Computed values

crystal; symmetry; system; method; average volume per atom [Å³ per atom]
trirutile MgBi2O6; -; +0.5% biaxial strain in the (001) plane; PBEsol; 13
Na7TaO6; R3; -; r²SCAN; 13
SrBiAsO6; P312; -; MACE-MPA-0 (machine-learned potential); 15
Mn3Ge; Fm-3m; -; r²SCAN; 14